Calculated properties

F-terminated wurtzite ZnO(101̄0) with 11.9 F/nm², reaction Zn(OCH3)* + F* + CH3OH(g) → Zn(OCH3)2* + HF(g) at a top Zn atom (originally bonded to 4 F and 1 O), 1.34 nm² cell
functional: RPBE//r²SCAN+rVV10
remark: not checked against measurements; the surface is metastable, as it has a lower form
reaction energy of the ligand's uptake: 0.68 eV

InGaZnO₄ with an amorphous structure, Ga atom (neighbours O at 1.84, 1.84, 1.86 and 1.88 Å; nearest metal Ga at 2.98 Å; 2.39 Å from the defect) at interstitial H (charge +1; as a hydroxyl; nearest metals Ga at 2.4 Å, Zn at 2.5 Å, Zn at 2.7 Å, Zn at 2.8 Å and Ga at 2.9 Å)
functional: LAK on r²SCAN geometries
remark: such values missed their lab check; a learned potential made the glass; includes a lasting rearrangement of the glass
quadrupole coupling C_Q of ⁷¹Ga: 13.8 MHz
field-gradient asymmetry η: 0.62

gas-phase EI fragmentation pathway RuOF₂ + e⁻ → RuOF + F⁺ + 2e⁻
functional: PBE0-D3(BJ)//ωB97X-D3(BJ)
remark: not checked against measurements; a ground state's spin is unsure
thermochemical threshold energy at 0 K: 21.61 eV

α-cristobalite SiO₂(101) with a surface OCH₃ density of 4.9 nm⁻², band of the Si-O stretch of O bonded to C and Si (mixed with the motion of the slab's own bonds; O-C stretch of CH3 bonded to O; 8 modes per cell), 1.6 nm² cell
functional: r²SCAN+rVV10
remark: less sure, as it couples to atoms that were held
share of the named motion in the band: 53 %

dissociation of adsorbed cyclo[CH₂CH₂CH₂CH₂CH₂CH] into cyclo[CH₂CH₂CH₂CH₂CHCH]* and H* on Ru(0001)
functional: harmonic transition-state theory on RPBE//rev-vdW-DF2
log10 of the forward rate constant in s⁻¹ (200 °C): 9.7
log10 of the forward rate constant in s⁻¹ (300 °C): 10.3
log10 of the forward rate constant in s⁻¹ (400 °C): 10.8
log10 of the backward rate constant in s⁻¹ (300 °C, per site at unit coverages): 7.0

monoclinic ordered Hf₀.₅Zr₀.₅O₂ [Pc, monoclinic], vacancy–hydrogen complex (v_{Hf}–Hᵢ), polar orthorhombic phase, Hf and Zr in alternate (001) planes, charge -1
functional: r²SCAN
remark: such values missed their lab check
initial-state O 1s binding-energy shift from the perfect crystal (one atom 1.6 Å from the defect's centre): 0.52 eV
initial-state O 1s binding-energy shift from the perfect crystal (one atom 1.9 Å from the defect's centre): 1.21 eV
initial-state O 1s binding-energy shift from the perfect crystal (one atom 2.0 Å from the defect's centre): -0.81 eV
initial-state O 1s binding-energy shift from the perfect crystal (one atom 2.3 Å from the defect's centre): -0.70 eV
initial-state O 1s binding-energy shift from the perfect crystal (one atom 2.4 Å from the defect's centre): 1.92 eV
initial-state O 1s binding-energy shift from the perfect crystal (one atom 2.8 Å from the defect's centre): 0.00 eV

COOH adsorbed on the Ni/Si-terminated NiSi(111) surface
functional: r²SCAN+rVV10//rev-vdW-DF2
remark: the same calculation in rev-vdW-DF2 missed its lab check
formation energy (against H2O(g), CH4(g) and H2(g)): 1.10 eV

amorphous 1:4:1 indium-gallium-zinc oxide, O atom (bonded to 3 Ga and 1 Zn at 1.89 to 2.29 Å), defect-free, quenched sample 1
functional: r²SCAN
remark: such values missed their lab check; a learned potential made the glass
quadrupole coupling C_Q of ¹⁷O: -4.29 MHz
field-gradient asymmetry η: 0.55

gaseous GaCl2(OiPr), name: dichloro(isopropoxo)gallium
functional: ωB97M-V//ωB97X-D3(BJ)
Ga 4s share of the extra electron's orbital in the relaxed anion: 35 %
Ga 4p share of the extra electron's orbital in the relaxed anion: 26 %
Cl 3p share of the extra electron's orbital in the relaxed anion: 23 %
O 2p share of the extra electron's orbital in the relaxed anion: 6 %
share of the extra electron's orbital in the relaxed anion that lies outside the free atoms' occupied shells: 6 %
root-mean-square radius of the extra electron's orbital in the relaxed anion: 2.0 Å

Co [P63/mmc], cleavage through a sheet of Pd on Co sites in the (0001) plane, 4.78 Pd per nm² or 1 per 4 primitive cells of the plane, neutral cell, cut between atomic planes 1.98 Å apart
functional: r²SCAN on rescaled PBEsol geometries
remark: not checked against measurements
relaxed work of separation (both faces together): 3.90 J/m²

wurtzite Al0.67Sc0.33N with In on 16.7% of the cation sites, stress-free, one quasi-random Al24Sc16In8N48 cell, single domain
functional: LDA
remark: the same calculation in r2SCAN+rVV10 missed its lab check
piezoelectric constant d33: 25.8 pm/V
piezoelectric constant d31: -9.7 pm/V
piezoelectric constant d15: -3.5 pm/V
piezoelectric constant d33,f of a clamped film (along c): 12.63 pm/V

non-crystalline Si₃N₄ with surface concentrations [NH₂] = 4.3 nm⁻² and [NH] = 4.3 nm⁻², etch step (*N)3Si(NH2) + HF(g) → (*N)2SiF(NH2) + *NH (HF breaking the Si-N back bond, with a neighbouring group of the surface as the proton's relay), at the Si that starts bonded to N at 1.73, N at 1.73, N at 1.79 and N at 1.79 Å, whose 1.79 Å bond breaks, 1.16 nm² cell
functional: RPBE//r²SCAN+rVV10
remark: not checked against measurements; one patch of a glass that a learned potential made; one site of one small amorphous model; the surface is metastable, as it has a lower form
adsorption energy before reaction (negative if bound): -0.64 eV
reaction energy (from the separated reactants to the product, at the best site found): -1.67 eV

H-covered Si(001)-2×1 with unrebonded SB steps, reaction SiCl2(g) + H* → SiHCl2* (insertion in a surface bond) at a surface Si atom at a step's edge, 4.73 nm² cell
functional: HSE06-D3(BJ)//r²SCAN+rVV10
remark: not checked against measurements
adsorption energy before reaction (negative if bound): -0.68 eV
reaction energy (from the separated reactants to the product): -1.91 eV

wurtzite AlN [P63mc], Zr on Al's site, net spin 0 μB at charge +1 and 1 μB at charge 0
functional: r²SCAN
remark: such energies were too low in their lab check
vertical emission energy if radiative (electron capture at charge +1): 0.11 eV
vertical photoionization energy (electron release from charge 0): 1.62 eV
vertical emission energy if radiative (hole capture at charge 0): 3.29 eV
vertical photoionization energy (hole release from charge +1): 4.80 eV

reaction SiCl2OH* → SiCl2* + OH* on Mo/Si-terminated tetragonal MoSi2(110)
functional: rev-vdW-DF2
O-Si distance in the transition state (breaking bond): 2.37 Å
magnitude of the transition state's imaginary frequency (rigid slab): 126 cm-1
net Bader charge on the adsorbate in the transition state: -0.81 e
zero-point correction to the forward barrier: 0.01 eV

gas-phase reaction InCl2(NHMe) → InCl2 + NHMe
functional: PBE0-D3(BJ)
In-N distance to the leaving ligand in the reactant: 1.987 Å
total Wiberg-Mayer bond order to the leaving ligand: 0.96
relaxed force constant of the bond that breaks: 258 N/m
Bader charge on the leaving ligand in the reactant: -0.46 e
electronic dissociation energy to unrelaxed fragments: 258 kJ/mol

Al segregant at the Ti-terminated Ru(0001)/TiN(111) coincidence interface, one solute atom per 1.01 nm², matched at 16:13 surface cells, rotated by 13.9°, TiN strained by 0.3% and 0.3%
functional: GGA-PBEsol
remark: not checked against measurements; an idealized interface, with no sites tried inside the TiN
segregation energy from a substitutional site in bulk Ru (negative if bound) (most stable site): -0.32 eV

pseudomorphic Ru on Mg(0001)
functional: r²SCAN+rVV10
biaxial misfit strain (positive if stretched) (against its own hcp (0001)): 17.8 %

Si (Fd-3m) substitutionally doped with 1.5×10²¹ cm⁻³ Tl (3.12 at.%), periodic array of neutral dopants, at the undoped r2SCAN lattice, no spin-orbit coupling
functional: HSE06 on r²SCAN geometries
remark: not checked against measurements
number of free holes per dopant: 1
theoretical band gap of the undoped host: 1.142 eV

gas-phase dissociative ionization e⁻ + Si(iPr)F3 → SiF3⁺ + iPr + 2 e⁻
functional: r²SCAN-D4//ωB97X-D3(BJ)
remark: not checked against measurements
thermochemical threshold energy at 0 K: 12.89 eV

Cl⁻ + InCl(OSiH₃)⁺ ion-pair channel of gas-phase InCl₂(OSiH₃) under electron impact
functional: ωB97M-V//ωB97X-D3(BJ)
remark: not checked against measurements
thermochemical threshold energy at 0 K: 8.01 eV

Ir(CH₂CHCH₂)₂* → Ir(CH₂CHCH₂)(CH₂CCH₂)* + H* on Ir(111)
functional: harmonic transition-state theory on r²SCAN+rVV10//rev-vdW-DF2
remark: the same calculation in rev-vdW-DF2 missed its lab check on barriers; the barrier may be far too high, as the path may not begin at the reactant's lowest pose
log10 of the forward rate constant in s⁻¹ (200 °C): 9.0
log10 of the forward rate constant in s⁻¹ (300 °C): 9.8
log10 of the forward rate constant in s⁻¹ (400 °C): 10.3
log10 of the backward rate constant in s⁻¹ (300 °C, per site at unit coverages): 5.8

product complex of the gas-phase ligand exchange Nb(N(CH3)2)5 + AlH3 → NbH(N(CH3)2)4 + AlH2(N(CH3)2), singlet
functional: ωB97X-D3(BJ)
Nb-N distance (bond that the reaction breaks): 2.39 Å
Nb-N Mayer bond order (bond that the reaction breaks): 0.36
Al-H distance (bond that the reaction breaks): 2.31 Å
Al-H Mayer bond order (bond that the reaction breaks): 0.07
Nb-H distance (bond that the reaction forms): 1.75 Å
Nb-H Mayer bond order (bond that the reaction forms): 0.82

C interstitial at the asymmetric Σ33 (2̄ 1̄3 5)/(3̄ 3̄ 2) grain boundary in bcc Mo (misorientation angle 33.6°), site ranked 24 of 76 from the most stable by a learned potential, 0.72 solute atoms per nm²
functional: r²SCAN + Landauer transport
remark: this method missed its lab check on pure metals' clean boundaries
specific resistance added to the clean boundary's: 0.071 fΩ m²
specific resistance: 0.909 fΩ m²
mean electron reflection probability (incident from the (-2 -13 5) grain): 52.8 %
mean electron reflection probability (incident from the (-3 -3 2) grain): 52.1 %
Landauer conductance per area: 0.5771 ×10¹⁵ S/m²